A (1 0 0) slab of Cr4C3N (Pmm2) (NSP calculation) was studied in DFT (r2SCAN), where its γ_surf equals 3.69 J/m2.

Within DFT (r2SCAN), barium perrhenate (P-3) is found to have a K0 of 9 GPa.

Within r2SCAN+rVV10, Hg4As6O11 (C2/c) is found to have a mass density of 5.91 g/cm³, a ΔE vs. competing phases of 68 meV atom⁻¹ and an atomisation energy per atom of 3.51 eV/atom.

Within phonons at Γ and the response to a field (r2SCAN), BeCdSi2P4 (I-4) is found to have a relative permittivity εr (static, AMSET input) of 11.2 and an effective polar optical phonon energy ħω_po of 54 meV.

Within r2SCAN's bands fitted to HSE06's (with spin-orbit coupling), Ag2CuTaTe4 (P-42m) (temperature: 600, bands: hse06, carriers: electrons, doping: 19) is found to have an input bandgap (HSE06+SOC) of 1.70 eV.

Co2(TeO3)Cl2 (P2_1/m) was studied in r2SCAN+U+rVV10 (remark: without scattering by spins), where its r2SCAN+U phonon thermal conductivity in the a direction at 300 K from Boltzmann transport theory equals 3.40 W/mK, its κ_lat,b (300 K, BTE, r²SCAN+U) equals 3.54 W/mK, its lattice thermal conductivity along the c axis at 300 K (BTE, r2SCAN+U) equals 1.44 W/mK, its directionally averaged isotopically pure lattice thermal conductivity κ_lat at 300 K from the Boltzmann transport equation with r²SCAN+U equals 2.78 W/mK and its lattice thermal conductivity along the most conductive direction at 300 K (dispersion-corrected r2SCAN+U) equals 3.5 W/mK.

A (11-21) slab of CrV3N4 (P-6m2) (NSP calculation) was studied in DFT (r2SCAN), where its γ_surf equals 3.10 J/m2.

rhodium vanadate (I4_1md) was studied in r2SCAN, of the electrons alone, at long wavelengths, where its real part of the refractive index equals 3.947 and its n_max − n_min equals 0.242.